Q: What does DFT (r2SCAN) give for an O atom (bonded to 3 In and 1 Zn; 2.80 Å from the defect) at an O vacancy holding two H (charge 0; as two H on metals; the missing O was bonded to 2 Ga and 1 Zn; nearest metals Ga at 1.7 Å, Ga at 1.9 Å, Zn at 2.0 Å, Zn at 3.8 Å and In at 3.9 Å) in amorphous InGaZnO4 (remark: not checked against measurements; a learned potential made the glass; with the core hole its sign may differ)?
A: The O 1s BE shift (initial state only) vs. mean O BE of the defect-free film is 0.20 eV and the defect-induced initial-state shift in the O 1s binding energy of the same atom is -0.09 eV.